Calculated properties

AgCu2Al4 (space group I4mm, No. 107); PBEsol; volume 14.6 Å3/atom
Ba4SbBr5 (space group C2/m, No. 12); PBEsol; GH 7.87 GPa; Young's modulus (Voigt–Reuss–Hill average) 21.10 GPa; ν (Hill average) 0.341; aggregate compressional wave velocity VP 2.669 km/s; vt (polycrystal) 1.312 km/s
MgTi5N6(010) (space group C2/m, No. 12), 4.5 Å slab; HSE12s (remark: doubtful: it includes the strain energy of another functional's geometry); surface formation energy 3.78 J/m^2
tetragonal SiS2 (space group I-42d); PBEsol+SOC; calculated largest spacing between adjacent energy levels near the Fermi level 3.063 eV; calculated gap between the highest occupied and lowest unoccupied levels 3.063 eV
TiPt2S2Se4 (space group P-3m1); BEEF-vdW (remark: doubtful: it relaxed to a cell whose proportions differ from the given one's by over 8%); DOS within ~0.4 eV of EF 0.412 states/eV per atom
Ba2AlSiP(010) (space group P2_1/m, No. 11), 17.3 Å slab; PBEsol; surface formation energy 0.72 J/m^2
Hf3Rh2Al3 (space group P-62m, No. 189), Hf_Rh⁰ defect, periodic cell with 24 atoms; rMS-RPBEl; DOS within ~0.4 eV of EF 0.559 states/eV per atom
Sr4RuFeO8 (space group Cmmm, No. 65), O_i⁰ defect, periodic cell with 28 atoms; HSE06; DOS within ~0.4 eV of EF 0.005 states/eV per atom; net spin magnetisation per cell 16 μB; maximum local spin moment 4.097 μB
La6As2P3S (space group C2/m, No. 12); HSE06; DOS within ~0.4 eV of EF 0.185 states/eV per atom
GaAl4P2As3(11-20) (space group R3m, No. 160), 7.9 Å slab; r2SCAN; calculated energy band gap 1.54 eV
HfZrIr6 (space group P4/mmm), W substituting for Zr, 1 in 4; HSE06 (remark: doubtful: it includes the strain energy of another functional's geometry); energy of substitution 1.25 eV
Zn2Cr3O8 (space group C2/m), (100) surface, 9.5 Å film; r2SCAN; surface formation energy 0.57 J/m^2
Zr5Te6 (space group P-3m1), P substituting for Te (site 3 of 3), 1 in 18; OFR2; DOS within ~0.4 eV of EF 0.604 states/eV per atom
Hg3ZnSe2Te2(11-20) (space group R3m, No. 160), 8.8 Å slab; PBEsol; electron affinity 4.36 eV
VIr3 (space group P63/mmc), (0001) surface, 8.6 Å film; r²SCAN+SOC; work function φ 5.46 eV
Ti2VSi6 (space group C222, No. 21), neutral vanadium-on-Si antisite defect (next to 5 Si, 2 Ti and 3 V), 36-atom simulation cell, with respect to the elemental phases; BEEF-vdW (remark: doubtful: it includes the strain energy of another functional's geometry); E_form 1.41 eV